The band of the bend of OH bonded to Si (mixed with the Si-O stretch of OH bonded to Si; motion of the slab's own bonds; the 2nd highest in wavenumber of 3 such; one mode per cell) at the reacting site after the step Ta-O-H* + HfCl4 → Ta-O-HfCl3* + HCl (earlier: TaCl5 binds at O-H and loses Cl as HCl, then H2O replaces the grafted group's Cl with OH, releasing HCl (four times)) on (101) surface of α-cristobalite SiO2 with 4.9 Q³ silanols/nm² (cell area 1.6 nm²) was studied in r2SCAN+rVV10 (remark: not checked against measurements; the product may have lower forms), where its infrared intensity per cell for polarization perpendicular to the surface equals 14 km/mol.